CuV2S6 (C2/m) by rev-vdW-DF2 (remark: doubtful) => density of states within about 0.2 eV of the Fermi level 0.463 states/eV per atom
CoFeGa (P63/mmc) by DFT (LDA) => density of states within about 0.2 eV of the Fermi level 0.763 states/eV per atom, spin polarisation near the Fermi level -42.78 %, largest spin moment on one atom 2.343 μB